First-principles data

We ran PET-OMat-S (machine-learned potential) on the (0001) hexagonal VSi$_{2}$ surface (6.3 Å thick layer) and found that its γ$_{surf}$ is 1.99 J/m2. When the (001) monoclinic Mg1 O3 Ti1 surface (No. 12) (5.9 Å thick layer) is calculated with LDA (remark: doubtful: it includes the strain energy of another functional's geometry), the γ$_{surf}$ is 1.05 J/m2. We ran PET-OMat-S (machine-learned potential) on the (10-11) surface of Cu4Al (R-3m) (9.2 Å film) and found that its γ$_{surf}$ is 1.26 J/m2. We ran PET-OMat-S (machine-learned potential) on the (010) surface of Sb2Te3 (Immm) (6.2 Å film) and found that its γ$_{surf}$ is 0.12 J/m2. We ran PBEsol on the (100) surface of α-CdSO4 (Pmn21) (6.6 Å film) (remark: doubtful: it includes the strain energy of another functional's geometry) and found that its γ$_{surf}$ is 0.52 J/m2. When the (001) face of high-temperature clinoenstatite (MgSiO$_{3}$) (No. 15) (7.4 Å thick layer) is calculated with PET-OMat-S (machine-learned potential), the γ$_{surf}$ is 1.40 J/m2. When the (100) rutile TiO$_{2}$ surface (No. 136) (9.2 Å thick layer) is calculated with MACE-MPA-0 (machine-learned potential), the γ$_{surf}$ is 0.56 J/m2. As measured, TiO2 (rutile, P42/mnm) has a mean surface energy of 2.2 J/m² (anhydrous surface). When the (010) monoclinic Ir1 Pd2 Rh1 surface (No. 12) (5.4 Å thick layer) is calculated with PBEsol, the γ$_{surf}$ is 2.52 J/m2. When the (100) tetragonal Ba1 Ga2 Li2 surface (No. 139) (4.9 Å thick layer) is calculated with PET-OMat-S (machine-learned potential), the γ$_{surf}$ is 0.38 J/m2. We ran PBE on the (11-20) rhombohedral Al2 N1 P1 surface (No. 160) (8.6 Å thick layer) (remark: doubtful: it includes the strain energy of another functional's geometry) and found that its γ$_{surf}$ is 0.39 J/m2. When the (0001) surface of Lu (P63/mmc) (16.4 Å film) is calculated with MS2 (remark: doubtful: it includes the strain energy of another functional's geometry), the γ$_{surf}$ is 1.32 J/m2. We ran PBE+D3(BJ) on the (100) tetragonal Ag2 Cu1 In1 surface (No. 119) (6.1 Å thick layer) (remark: doubtful: it includes the strain energy of another functional's geometry) and found that its γ$_{surf}$ is 1.34 J/m2. When the (10-10) hexagonal N1 Ta1 surface (No. 194) (10.2 Å thick layer) is calculated with AM05 (remark: doubtful: it includes the strain energy of another functional's geometry), the γ$_{surf}$ is 2.68 J/m2. We ran PET-OMat-S (machine-learned potential) on the (111) face-centered cubic Cd surface (7.6 Å thick layer) and found that its γ$_{surf}$ is 0.32 J/m2. Experimentally, Cd (phase not stated) has a mean surface energy of 0.67 J/m² (573 K). When the (010) orthorhombic Al6 Co1 Ni3 Ru2 surface (No. 65) (12.5 Å thick layer) is calculated with r2SCAN+rVV10, the γ$_{surf}$ is 2.27 J/m2. When the (111) surface of vacancy-ordered double perovskite Cs2SnCl6 (Fm-3m) (17.9 Å film) is calculated with PET-OMAD-S (machine-learned potential), the γ$_{surf}$ is 0.05 J/m2. When the (10-10) rhombohedral ordered Sc$_{0.5}$Al$_{0.5}$N surface (No. 166) (3.5 Å thick layer) is calculated with PBEsol, the γ$_{surf}$ is 2.33 J/m2. When the (110) tetragonal ordered PbTe$_{0.25}$S$_{0.25}$Se$_{0.5}$ surface (No. 99) (12.3 Å thick layer) is calculated with PET-MAD-S 1.6 (machine-learned potential), the γ$_{surf}$ is 0.13 J/m2. We ran PBE on the (110) surface of Ta2O5 (Cmmm) (7.4 Å film) and found that its γ$_{surf}$ is 0.53 J/m2. When the (0001) Ru surface (6.4 Å thick layer) is calculated with PET-MAD-S 1.6 (machine-learned potential), the γ$_{surf}$ is 2.83 J/m2. We ran PBEsol on the (100) tetragonal F4 Ga1 K1 surface (No. 119) (14.9 Å thick layer) (remark: doubtful: the pseudopotential, basis or grid may have caused an error) and found that its γ$_{surf}$ is -0.05 J/m2. When the (001) N1 Ti1 surface (8.5 Å thick layer) is calculated with PBE, the γ$_{surf}$ is 1.29 J/m2. We ran r2SCAN+SOC on the (11-20) hexagonal Cu2 Th1 surface (No. 191) (10.8 Å thick layer) (remark: doubtful: it includes the strain energy of another functional's geometry) and found that its γ$_{surf}$ is 1.64 J/m2. We ran PBEsol on the (111) surface of Co (Fm-3m) (16.0 Å film) and found that its γ$_{surf}$ is 2.46 J/m2. In experiments on Co (Fm-3m), the mean surface energy is 1.95 J/m² (solid at melting point). We ran PET-MAD-S 1.6 (machine-learned potential) on the (010) monoclinic Nb1 Se3 Ta1 surface (No. 11) (6.9 Å thick layer) and found that its γ$_{surf}$ is 0.82 J/m2. We ran PBEsol on the (10-10) surface of MgCdZnTe3 (P63mc) (3.9 Å film) and found that its γ$_{surf}$ is 0.25 J/m2. When the (11-20) γ-MoC surface (8.7 Å thick layer) is calculated with PBE, the γ$_{surf}$ is 3.34 J/m2. We ran PET-OMat-S (machine-learned potential) on the (100) surface of PtNiSi2 (Pmn21) (3.5 Å film) and found that its γ$_{surf}$ is 1.44 J/m2. We ran PBEsol on the (11-20) trigonal C3 Si2 Ta1 surface (No. 156) (7.9 Å thick layer) and found that its γ$_{surf}$ is 2.27 J/m2. When the (10-10) rhombohedral ordered Hf$_{0.5}$Zr$_{0.5}$ surface (No. 166) (6.3 Å thick layer) is calculated with PW91 (remark: doubtful: it includes the strain energy of another functional's geometry), the γ$_{surf}$ is 1.58 J/m2. We ran PBEsol on the (10-10) rhombohedral C1 Hf2 O1 surface (No. 166) (3.7 Å thick layer) and found that its γ$_{surf}$ is 2.62 J/m2. When the (001) theta-CuGa$_{2}$ surface (17.3 Å thick layer) is calculated with PW91 (remark: doubtful: it includes the strain energy of another functional's geometry), the γ$_{surf}$ is 0.79 J/m2.